First-principles data

Formula  Space group  System  Theory  Density of states within about 0.4 eV of the Fermi level [states/eV per atom]
CaRh6As4  P-6m2  Sn substituting for As (9-fold site), 1 in 12  GGA-PBEsol  0.481
WPd$_{3}$Cu$_{2}$  P4/mmm  vanadium substituting for W, 1-in-4 replacement  GGA-PBEsol  0.699
CaPd$_{3}$Bi  Imma  -  HSE06 hybrid DFT  0.301
Pd3CuZn  Cmcm  -  GGA-PBEsol  0.583